DFT results

When SnGe4CSi2 (space group P1) is calculated with revTPSS (remark: doubtful: it includes the strain energy of another functional's geometry), the energy of mixing from SnGe5Si2 and SnC5Si2 in the I-4 structure is 53.86 meV/atom.